Task: estimate the r2SCAN + T-matrix and Boltzmann transport result for an Ir dopant on a C site in 4H-silicon carbide [P6₃mc] (4H structure, iridium relaxes away from the quasi-cubic carbon site, net charge -1, 1 × 10^20 defects/cm^3, ignoring scattering by free carriers, mean over all directions) (remark: this method missed its lab check on dopants that give free carriers; the defect's scattering is probably a little low).
Answer: drop in κ_lat at T = 300 K 74 % and thermal resistivity increment ΔW (300 K) 6.6 m K/kW

Task: estimate the PBEsol (partly with r2SCAN force constants) + T-matrix and Boltzmann transport result for a Ba dopant on a Ga site in monoclinic gallia (orientational average, q = -1 defects at 1x10^20 cm^-3 on fourfold (tetrahedral) Ga sites, ignoring scattering from mobile carriers) (remark: the same calculation in r2SCAN missed its lab check on dopants that give free carriers; the defect's scattering is probably a little low; probably a little high, from the phonon mesh).
Answer: drop in κ_lat at T = 300 K 40 % and thermal resistivity increment ΔW (300 K) 40 m K/kW

Task: estimate the PBEsol (partly with r2SCAN force constants) + T-matrix and Boltzmann transport result for a Zr dopant on a B site in zinc-blende boron nitride (charge 0, 1 unpaired e⁻, defect conc. 1E20/cm³) (remark: the same calculation in r2SCAN missed its lab check; leaves out scattering by the defect's spin or reorientation; from a small supercell, whose images affect the defect strongly; the force constants are rough; sensitive to a small gap between the defect's levels).
Answer: drop in κ_lat at T = 300 K 70 % and thermal resistivity increment ΔW (300 K) 2.7 m K/kW

Q: What does r2SCAN + T-matrix and Boltzmann transport give for a W dopant on a Ga site in gallium(III) nitride (q = +1, S = 2/2, n_def = 1×10²⁰ cm⁻³, without phonon–carrier scattering, orientational average) (remark: this method missed its lab check on dopants that give free carriers; the defect's scattering is probably a little low; leaves out scattering by the defect's spin or reorientation)?
A: The drop in κ_lat at T = 300 K is 60 % and the thermal resistivity increment ΔW (300 K) is 6.4 m K/kW.

Task: estimate the r2SCAN + T-matrix and Boltzmann transport result for a La dopant on an In site in indium(III) arsenide (1 × 10²⁰ neutral defects per cubic centimeter) (remark: this method missed its lab check; the host's gap nearly or wholly closes in this functional).
Answer: drop in κ_lat at T = 300 K 59 % and thermal resistivity increment ΔW (300 K) 59 m K/kW

Task: estimate the PBEsol (partly with r2SCAN force constants) + T-matrix and Boltzmann transport result for Ba on In's site in ZnInGaO4 [R3m] (ordered model, charge -1, no free-carrier scattering, 1e20 defects/cm³, averaged over directions) (remark: the same calculation in r2SCAN missed its lab check on dopants that give free carriers; the defect's scattering is probably a little low; the real, disordered material conducts heat much less well; probably a little high, from the phonon mesh).
Answer: drop in κ_lat at T = 300 K 20 % and thermal resistivity increment ΔW (300 K) 11 m K/kW

Q: What does HSE06 (partly with r2SCAN force constants) + T-matrix and Boltzmann transport give for a substitutional Ta dopant in germanium (charge state +1, off-site Ta (interstitial–vacancy-like), free-carrier scattering neglected, defect concentration 1×10²⁰ cm⁻³) (remark: the same calculation in r2SCAN missed its lab check on dopants that give free carriers; from a small supercell, whose images affect the defect strongly)?
A: The drop in κ_lat at T = 300 K is 54 % and the thermal resistivity increment ΔW (300 K) is 18 m K/kW.

Q: What does r2SCAN + T-matrix and Boltzmann transport give for an interstitial Si atom in aluminum antimonide (1E20 defects/cc, defect charge +2, free-carrier scattering off) (remark: this method missed its lab check on dopants that give free carriers; the defect's scattering is probably a little low)?
A: The drop in κ_lat at T = 300 K is 58 % and the thermal resistivity increment ΔW (300 K) is 22 m K/kW.

Task: estimate the r2SCAN + T-matrix and Boltzmann transport result for Li on In's site in bixbyite In2O3 [Ia-3] (C2-symmetric In site, charge +1, 1 unpaired electron, no free-carrier scattering, 1e20 defects/cm³) (remark: this method missed its lab check on dopants that give free carriers; the defect's scattering is probably a little low; leaves out scattering by the defect's spin or reorientation; rough, as an atom is too loosely held to be harmonic).
Answer: drop in κ_lat at T = 300 K 28 % and thermal resistivity increment ΔW (300 K) 29 m K/kW

Q: What does PBEsol (partly with r2SCAN force constants) + T-matrix and Boltzmann transport give for a Bi dopant on an Al site in sapphire (aluminium oxide) (q = +2, defect density 1×10²⁰ cm⁻³, without phonon-carrier scattering, orientational average) (remark: the same calculation in r2SCAN missed its lab check on dopants that give free carriers; the defect's scattering is probably a little low; may not be converged in the phonon mesh)?
A: The drop in κ_lat at T = 300 K is 36 % and the thermal resistivity increment ΔW (300 K) is 16 m K/kW.

Q: What does r2SCAN + T-matrix and Boltzmann transport give for Cr on Ga's site in zinc-blende GaAs [F-43m] (neutral, 3 unpaired electrons, 1e20 defects/cm³) (remark: this method missed its lab check; leaves out scattering by the defect's spin or reorientation; rough, as its electronic state depends on the k-points)?
A: The drop in κ_lat at T = 300 K is 60 % and the thermal resistivity increment ΔW (300 K) is 35 m K/kW.

Q: What does PBEsol (partly with r2SCAN force constants) + T-matrix and Boltzmann transport give for Cu on B's site in zinc-blende BP [F-43m] (charge -2, no free-carrier scattering, 1e20 defects/cm³) (remark: the same calculation in r2SCAN missed its lab check on dopants that give free carriers; from a small supercell, whose images affect the defect strongly)?
A: The drop in κ_lat at T = 300 K is 68 % and the thermal resistivity increment ΔW (300 K) is 4.3 m K/kW.

Task: estimate the r2SCAN + T-matrix and Boltzmann transport result for oxygen vacancies in baddeleyite (zirconium oxide) (4-fold coordinated O site, charge state 0, defect density 1e20 cm^-3, isotropic average) (remark: this method missed its lab check; the host's anharmonic force constants fit less well than usual; a lower structure may have been missed; this charge state may not be the stable one).
Answer: drop in κ_lat at T = 300 K 4.5 % and thermal resistivity increment ΔW (300 K) 4.4 m K/kW

Task: estimate the r2SCAN + T-matrix and Boltzmann transport result for Ta on Al's site in zinc-blende AlP [F-43m] (charge +2, no free-carrier scattering, 1e20 defects/cm³) (remark: this method missed its lab check on dopants that give free carriers; the defect's scattering is probably a little low).
Answer: drop in κ_lat at T = 300 K 69 % and thermal resistivity increment ΔW (300 K) 21 m K/kW

Q: What does HSE06 (partly with r2SCAN force constants) + T-matrix and Boltzmann transport give for Si on Zn's site in ZnTe [F-43m] (neutral, Si relaxed off the site, like an interstitial beside a vacancy, 1e20 defects/cm³) (remark: the same calculation in r2SCAN missed its lab check)?
A: The drop in κ_lat at T = 300 K is 46 % and the thermal resistivity increment ΔW (300 K) is 47 m K/kW.

Q: What does HSE06 (partly with r2SCAN force constants) + T-matrix and Boltzmann transport give for a Mn dopant on a Zn site in zinc(II) oxide (neutral defect with 5 unpaired electrons, concentration 1 × 10²⁰ cm⁻³, directionally averaged) (remark: the same calculation in r2SCAN missed its lab check; leaves out scattering by the defect's spin or reorientation)?
A: The drop in κ_lat at T = 300 K is 2.9 % and the thermal resistivity increment ΔW (300 K) is 0.54 m K/kW.